First-principles data

NbGeTe4 (space group No. 36), 2D form, 2-layer by r2SCAN+D3(BJ) -> work function φ 4.6 eV
(110) Ti2CrIr surface (space group No. 225), 8.6 Å thick film by DFT (LDA) -> work function φ 4.3 eV
(001) CoNiSi surface (space group No. 62), 3.5 Å thick film by DFT-HSE06 (remark: doubtful) -> work function φ 4.1 eV
PtTa2S4Se2, P substituting for Se in a sheet, 1 in 10 by DFT-r2SCAN (remark: doubtful) -> work function φ 5.4 eV
(100) TiPd3 surface (space group No. 139), 5.8 Å thick film by HSEsol -> work function φ 4.5 eV
(001) MgZrRh surface (space group No. 62), 12.2 Å thick film by DFT (LDA) -> work function φ 3.8 eV
(10-10) Hf2As surface (space group No. 189), 12.5 Å thick film by DFT (LDA) -> work function φ 4.2 eV
(100) V4W5 surface (space group No. 139), 9.2 Å thick film by DFT (LDA) -> work function φ 4.1 eV
LaNiCuSi2 (space group P4/nmm), (100) surface, 6.1 Å film by DFT-r2SCAN -> work function φ 3.8 eV
ScGeTe3 (space group No. 11), 2D form, 2-layer by TM -> work function φ 5.3 eV
(100) Hf2WIrO8 surface (space group No. 35), 10.2 Å thick film by DFT-HSE06 (remark: doubtful: the run may have ended in a false, metastable or unconverged electronic or spin state) -> work function φ 5.8 eV
(110) full-Heusler HfPd2Sn surface, 11.5 Å thick film by DFT-PBEsol -> work function φ 4.4 eV
(101) Sc5RhGa4 surface (space group No. 123), 12.9 Å thick film by WC -> work function φ 2.9 eV
Ga6Te5Se, Sn at the Ga position (Sn_Ga) (site 2 of 6) in a sheet, 1/18 substitution by DFT (LDA) (remark: doubtful) -> work function φ 4.3 eV
MgNi2Ga, (110) film, about 8 Å thick, with In for the outermost Ga by DFT (LDA) -> work function φ 4.1 eV
HfTi2Al2, film, in (100) orientation,, around 7 Å in thickness, indices relative to the ordered structure's axes, outermost Al exchanged for In by MS1 -> work function φ 4.0 eV
(010) BaCuCrTe3 surface (space group No. 11), 10.5 Å thick film by MS1 -> work function φ 3.9 eV
(001) LaPtGe2 surface (space group No. 63), 6.6 Å thick film by DFT-PBEsol -> work function φ 3.9 eV
Y3Bi2S (space group P-3m1), (11-20) surface, 8.4 Å film by vdW-DF2 (remark: doubtful) -> work function φ 3.6 eV
(110) MgRhCuSn surface (space group No. 216), 8.9 Å thick film by BEEF-vdW -> work function φ 4.2 eV
PdSe2, (11-20) film, about 8 Å thick, with Pt for the outermost Pd by SOGGA -> work function φ 5.0 eV
(100) Zr2IrPtSi2 surface (space group No. 31), 5.8 Å thick film by SCAN+rVV10 -> work function φ 4.5 eV
AgZnGa (space group I4mm), (110) surface, 12.2 Å film by r2SCAN+rVV10 -> work function φ 4.4 eV
Y5Te, film, in (110) orientation,, around 13 angstroms thick, outermost yttrium swapped out for scandium by DFT-r2SCAN -> work function φ 2.9 eV
IrPtGe4, film, in (110) orientation,, around 8 angstroms thick, outermost iridium swapped out for cobalt by DFT-HSE06 -> work function φ 4.8 eV
HfNb2Se6 (space group C2/m), sheet, 2 layers by r2SCAN+SOC -> work function φ 5.3 eV
Co2Pd2Ni3 (space group Imm2), (110) surface, 10.4 Å film by SOGGA -> work function φ 5.0 eV
(100) Sr2InSn surface (space group No. 11), 6.2 Å thick film by DFT-r2SCAN -> work function φ 3.1 eV
WRu5, film, in (10-10) orientation,, approximately 8 Å in thickness, {11-20}-oriented with respect to the parent hexagonal axes by DFT-HSE06 -> work function φ 4.3 eV
(001) BiO2 surface (space group No. 15), 9.3 Å thick film by r2SCAN+D3(BJ) -> work function φ 6.6 eV
V4InGaC2 (space group P-6m2), (11-20) surface, 4.4 Å film by r2SCAN+rVV10 -> work function φ 4.3 eV
(10-10) ScHf2N3 surface (space group No. 164), 11.0 Å thick film by SOGGA -> work function φ 4.1 eV